Simulation summary

graphite (C) (P6_3/mmc) (+4.5% shear deformation between [11-20] and [0001]) was studied in r2SCAN+rVV10, where its energy relative to the unstrained cell equals 0.283 meV/atom and its shear stress equals 0.233 GPa.
9R perovskite BaSiO3 (-1.5% biaxial strain parallel to (0001)) was studied in HSE06 hybrid DFT (remark: doubtful: two programs disagree under PBEsol), where its energy relative to the unstrained cell equals 6.713 meV/atom.
Within rev-vdW-DF2, Zr2TiSn2Se10 (zirconium titanium tin selenide) (P3m1) (uniaxially strained by -0.8% along [1-100]) is found to have an energy relative to the unstrained cell of 0.523 meV/atom and a uniaxial stress, positive in tension of -0.785 GPa.
Hf2Ti3CN4 (I4mm) (-3% biaxial strain in the (110) plane) was studied in CHGNet 0.3.0 (machine-learned potential), where its energy relative to the unstrained cell equals 22.86 meV/atom and its mean in-plane stress, positive in tension equals -12.61 GPa.
Within r2SCAN meta-GGA, In4Al3Sb7 (indium aluminum antimonide) (R3m) ((0001) biaxial strain, ε∥ = +3%, ε⊥ = 0) is found to have an energy relative to the unstrained cell of 20.12 meV/atom and a mean in-plane stress, positive in tension of 3.068 GPa.
IrSbTe (P213) (+2% biaxial strain in the (111) plane) was studied in r2SCAN meta-GGA (remark: doubtful: two programs disagree under PBEsol), where its energy relative to the unstrained cell equals 13.67 meV/atom.
Within SevenNet-0 (machine-learned potential), Pb7S3Se3Te (R3m) (+1% biaxial strain parallel to (0001)) is found to have an energy relative to the unstrained cell of 0.952 meV/atom and a mean in-plane stress, positive in tension of 0.512 GPa.
Within r2SCAN meta-GGA, Ba3SrNi4O8 (barium strontium nickel oxide) (Imm2) (uniaxially strained by -0.5% along [001]) is found to have an energy relative to the unstrained cell of 0.194 meV/atom and a uniaxial stress, positive in tension of -0.659 GPa.
the Hf-V-Rh compound Hf2V3Rh (R-3m) (-0.5% biaxial strain parallel to (0001)) was studied in PET-OMAD-S (machine-learned potential), where its energy relative to the unstrained cell equals 0.571 meV/atom and its mean in-plane stress, positive in tension equals -1.173 GPa.
GaAl5As6 (gallium aluminum arsenide) (Pmm2) ((001) biaxial strain, ε∥ = +2.4%, ε⊥ = 0) was studied in DFT (PBEsol), where its energy relative to the unstrained cell equals 12.49 meV/atom and its mean in-plane stress, positive in tension equals 3.511 GPa.
CsBiSSe (R3m) (-1.6% biaxial strain in the (0001) plane) was studied in r2SCAN+SOC, where its energy relative to the unstrained cell equals 3.387 meV/atom and its mean in-plane stress, positive in tension equals -1.058 GPa.
Within HSE06 hybrid DFT, CaFeNiSi2 (calcium iron nickel silicide) (I-4m2) (-1% biaxial strain parallel to (001)) is found to have an energy relative to the unstrained cell of 2.618 meV/atom and a mean in-plane stress, positive in tension of -2.832 GPa.
Mo2Co3Si4 (molybdenum cobalt silicide) (Imm2) (+3.6% biaxial strain parallel to (001)) was studied in MACE-MPA-0 (machine-learned potential), where its energy relative to the unstrained cell equals 29.37 meV/atom and its mean in-plane stress, positive in tension equals 9.190 GPa.
Within DFT (PBEsol), PbGe7SeTe7 (Cm) (-4.5% strain along the [100] axis, no transverse cell relaxation) is found to have an energy relative to the unstrained cell of 10.30 meV/atom and a uniaxial stress, positive in tension of -2.843 GPa.
NaSrHfNbO6 (F-43m) (+2% biaxial strain in the (001) plane) was studied in SevenNet-0+D3(BJ) (machine-learned potential), where its energy relative to the unstrained cell equals 12.86 meV/atom and its mean in-plane stress, positive in tension equals 7.443 GPa.
Within MACE-MPA-0 (machine-learned potential), the Ti-Mn-Rh compound Ti4Mn3Rh (P4/mmm) (uniaxially strained by -1.5% along [110]) is found to have an energy relative to the unstrained cell of 1.626 meV/atom and a uniaxial stress, positive in tension of -2.537 GPa.